Simulation summary

We ran PET-OMAD-S (machine-learned potential) on AgCuCl2 (space group R3m) and found that its formation energy is -0.39 eV per atom.
We ran DFT (PBE) on Pd2Cd (space group P63/mmc) and found that its formation energy is -0.15 eV per atom.